First-principles data

HSE06 gives the (100) face of HfGeTe in P4/nmm, No. 129 (film 7.7 angstroms in thickness) (remark: doubtful: it includes the strain energy of another functional's geometry) a specific surface energy of 1.2 J m-2.
r²SCAN predicts that the (100) face of Zn3Zr2 in Fdd2, No. 43 (film 9.3 angstroms in thickness) has a specific surface energy of 1.8 J m-2.
HSE06 predicts that the (110) surface of HfMoSi4 in P4/mmm (4.5 Å film) (remark: doubtful: it includes the strain energy of another functional's geometry) has a specific surface energy of 1.9 J m-2.
GGA-PBEsol gives the (110) surface of rutile TiO2 in P42/mnm (13.0 Å film) a specific surface energy of 0.5 J m-2. When TiO2 (rutile, P42/mnm) is measured, the mean surface energy is 2.2 J/m² (surface enthalpy).
MACE-MPA-0 (machine-learned potential) gives the (110) face of Mo3W4Ta4 in C2/m, No. 12 (film 8.9 angstroms in thickness) a specific surface energy of 3.2 J m-2.
HSE06 gives the (110) face of TlPS3 in Immm, No. 71 (film 10.2 angstroms in thickness) a specific surface energy of 0.0 J m-2.
HSE03 gives the (10-10) face of Al3PdCa2 in P6_3/mmc, No. 194 (film 4.8 angstroms in thickness) (remark: doubtful: it includes the strain energy of another functional's geometry) a specific surface energy of 0.9 J m-2.
vdW-DF predicts that the (110) face of Ga2NiCa in Cmcm, No. 63 (film 11.2 angstroms in thickness) (remark: doubtful: it includes the strain energy of another functional's geometry) has a specific surface energy of 1.1 J m-2.